{"formula": "monoclinic NaSrGaO₃", "sg": "#9", "xc": "r2SCAN", "formation energy from the elements [eV per atom]": -2.33}
{"formula": "hexagonal LaBr3", "sg": "P63/m", "case": "(12-30) surface", "xc": "r2SCAN+rVV10", "surface energy per unit area [J/m^2]": 0.25}
{"formula": "chalcopyrite lithium aluminum telluride", "xc": "r2SCAN", "magnetization M [Bohr magnetons per atom]": 0.00}
{"formula": "(110)-oriented cubic Ba₂Ti₂Si₃O₁₂ surface", "sg": "#198", "xc": "r2SCAN", "remark": "perhaps lowered by a distortion", "surface energy per unit area [J/m^2]": 1.08}
{"formula": "T2-MgAl₂C₂", "sg": "#164", "xc": "DD-RSH-CAM", "offset of the lowest direct gap above the band gap calculated with DD-RSH-CAM [eV]": 1.36}
{"formula": "triclinic Cs₄Cd₆S₉", "sg": "#2", "xc": "G0W0 from r2SCAN (with r2SCAN's spin-orbit coupling added)", "calculated minimum direct band gap (G0W0+SOC) [eV]": 3.51, "calculated Eg,dir − Eg (G0W0+SOC) [eV]": 0.13}
{"formula": "AgSb2Te3Cl", "sg": "P21/m", "xc": "HSE06", "calculated band gap [eV]": 0.46}
{"formula": "orthorhombic Fe₂NiAl₃", "sg": "#47", "xc": "r2SCAN", "shear modulus μ [GPa]": 78, "Young's modulus [GPa]": 195}